Computed values

We ran SevenNet-0 (machine-learned potential) on the neutral Li vacancy (V_Li) in α-lithium aluminium oxide (in-plane biaxial strain of -0.75%, (0001) orientation (pseudocubic {111}), 28-atom simulation cell, elemental phases as reference) and found that its formation energy is 4.2 eV.
We ran PET-OMat-S+D3(BJ) (machine-learned potential) on a neutral native Br interstitial (Brᵢ) in GaSBr (space group Pmmn) (24-atom simulation cell, with respect to the elemental phases) and found that its formation energy is 1.4 eV.
When a neutral F interstitial in Si4CGe3 (space group Amm2) (32-atom cell, from the pure elements) is calculated with LDA (remark: doubtful: it includes the strain energy of another functional's geometry), the formation energy is -3.8 eV.
We ran r2SCAN on the neutral Hf vacancy (V_Hf) in TiHfSi₄ (space group P2₁/m) (24-atom simulation cell, with respect to the elemental phases) (remark: doubtful: it includes the strain energy of another functional's geometry) and found that its formation energy is 3.3 eV.
We ran rSCAN on a neutral Si-on-Ge antisite in GeSi3 (space group P3m1) (36-atom cell, Ge-rich) (remark: doubtful: it includes the strain energy of another functional's geometry) and found that its formation energy is -0.1 eV.
We ran PET-OMat-S (machine-learned potential) on a neutral O vacancy in cubic ReO3 (space group Pm-3m) (32-atom cell, Re-rich) and found that its formation energy is 1.7 eV.
When a neutral Li interstitial (Liᵢ) in Sn₃SiO₈ (space group Cmmm) (24-atom simulation cell, with respect to the elemental phases) is calculated with PET-OMat-S (machine-learned potential), the formation energy is -1.1 eV.
When a neutral Mo-on-Te antisite (Mo_Te) (next to 3 Mo) in MoWSe₂Te₂ (space group P3m1) (24-atom simulation cell, with respect to the elemental phases) is calculated with rev-vdW-DF2, the formation energy is 4.3 eV.
When the neutral O vacancy (V_O) (next to 1 Al and 3 Ga) in monoclinic AlGaO₃ (space group C2/m) (30-atom simulation cell, with respect to the elemental phases) is calculated with PBEsol, the formation energy is 5.9 eV.
When a neutral Sb vacancy (site 3 of 3) in Al2AsSb (space group P1) (24-atom cell, from the pure elements) is calculated with RPBE+D3 (remark: doubtful: it includes the strain energy of another functional's geometry), the formation energy is 3.2 eV.
When a neutral Al-on-Ga antisite (Al_Ga) in AlGaP₂ (space group P4̄m2) (32-atom simulation cell, with respect to the elemental phases) is calculated with PBEsol, the formation energy is -0.3 eV.
When a neutral C vacancy (next to 6 Zr) in Hf2Zr2C3N (space group R-3m) (32-atom cell, from the pure elements) is calculated with PBEsol, the formation energy is 1.5 eV.
We ran LDA on the neutral Ge vacancy (V_Ge) in Si₃GeSn₂ (space group P3m1) (24-atom simulation cell, with respect to the elemental phases) (remark: doubtful: it includes the strain energy of another functional's geometry) and found that its formation energy is 2.0 eV.
When a neutral B vacancy in AlB2-type CrB2 (space group P6/mmm) (24-atom cell, B-rich) is calculated with PBE (remark: doubtful: it includes the strain energy of another functional's geometry), the formation energy is 0.0 eV.
When the neutral Si vacancy (V_Si) (site 5 of 6) in SnGeSi₃ (space group R3m) (30-atom simulation cell, with respect to the elemental phases) is calculated with PET-MAD-S 1.6 (machine-learned potential), the formation energy is 3.6 eV.
We ran PBE+D3 on the neutral Se vacancy (V_Se) in Cd₃SeTe₂ (space group P3m1) (24-atom simulation cell, with respect to the elemental phases) (remark: doubtful: it includes the strain energy of another functional's geometry) and found that its formation energy is 2.9 eV.
When a neutral Cd-on-Au antisite (Cd_Au) in CdAuLi₂ (space group Fm3̄m) (32-atom simulation cell, with respect to the elemental phases) is calculated with PBE+D3(BJ), the formation energy is 1.0 eV.
We ran PBEsol on a neutral Cl-on-Br antisite (Cl_Br) in Li₆O₂ClBr (space group P4/mmm) (40-atom simulation cell, with respect to the elemental phases) and found that its formation energy is -0.4 eV.
We ran r2SCAN on the neutral O vacancy (V_O) (3-fold site) in kyawthuite (bismuth antimonate) (space group C2/c) (36-atom simulation cell, with respect to the elemental phases) and found that its formation energy is 3.5 eV.
When the neutral Cs vacancy (V_Cs) in Laves phase Bi₂Cs (supercell of 24 atoms, under cesium-rich conditions) is calculated with r2SCAN (remark: doubtful), the formation energy is 2.0 eV.
We ran PET-OMat-S+D3(BJ) (machine-learned potential) on the neutral Cu vacancy (V_Cu) in AlCuNBr (space group I2₁2₁2₁) ((001) biaxial strain ε = +1.6% (indexed on the ordered crystal's axes), 32 atoms per cell, elemental reference states) and found that its formation energy is 0.8 eV.
When a neutral Al-on-Cu antisite in CoCuAl4 (space group P4/mmm) (24-atom cell, from the pure elements) is calculated with MACE-MPA-0 (machine-learned potential), the formation energy is 1.2 eV.
We ran rev-vdW-DF2 on a neutral He interstitial (Heᵢ) in α-elemental boron (48-atom simulation cell, with respect to the elemental phases) (remark: doubtful: it includes the strain energy of another functional's geometry) and found that its formation energy is 1.5 eV.
We ran PBE+D3(BJ) on a neutral Se-on-S antisite (Se_S) in HfSSe (space group P3m1) (27-atom simulation cell, with respect to the elemental phases) and found that its formation energy is 0.6 eV.